Computed values

formula	system	method	remark	net Mo growth per cycle (100 °C) [atoms/nm²]	net Mo growth per cycle (200 °C) [atoms/nm²]	net Mo growth per cycle (300 °C) [atoms/nm²]
Mo(PhMe)2/purge/H2O2/purge recipe for thermal ALD of Mo on Mo(110)	doses: 10 Pa for 2 s then 100 Pa for 10 s, with 5 s purges	a mean-field microkinetic model on RPBE//rev-vdW-DF2 (worse than guessing on published processes)	this model missed its lab check; depends on steps whose barriers are unknown; the model has no sink for the precursor's carbon, so any that stays limits growth; saturation is unsure, as dense layers rebuild the surface; no growth of Mo, with solid Mo4O11 favoured; that may be false, as this functional puts deposition too far uphill	0.00	0.00	0.00